Within PBE+D3(BJ), Vac(S)^{×} in trigonal WSSe (P-3m1) (biaxial ε_∥ = +1.5%, (0001) plane in the ordered lattice's basis, cell size 24 atoms, μ_i at pure-element values) is found to have a ΔE_f of 3.84 eV.

orthorhombic RuPdGe2 (Pmn21) was studied in DFT-PBE, where its cell volume per atom equals 15.6 Å^3/atom.

The (110) surface of Ti2NbN3 (I4/mmm) (8.6 Å film) was studied in WC, where its vacuum work function equals 2.96 eV.

orthorhombic ordered In0.6Al0.4As0.4Sb0.6 (Imm2) was studied in rev-vdW-DF2 (remark: doubtful: it includes the strain energy of another functional's geometry), where its formation energy from the elements equals -0.17 eV/atom.